Computed values

r²SCAN+rVV10 predicts that a sheet of HfPtSSe₃ (Pm, no. 6) (2 monolayers) has a theoretical band gap E_g of 0.62 eV.

TPSS gives BiNbO₄ (Pmn2₁, no. 31) an effective mass of electrons of 1.05 m_e.

HSE06 gives a t-Te(101̄1) slab (slab thickness = 14.8 Å) a WF of 5.31 eV. Measurements on Te (A8, P3121) find a work function of 4.76 eV (photoelectric).

PBEsol predicts that a S_As center in Rb₂Zn₃GeAs₄ (C222, no. 21) (S doping level: 25%) has an a-axis lattice constant of 5.880 Å, a cell length b of 14.05 Å, a lattice constant c of 5.877 Å, a mean dopant–neighbour distance over the 4 closest atoms of 2.502 Å and a change in cell volume per atom of 0.298 %.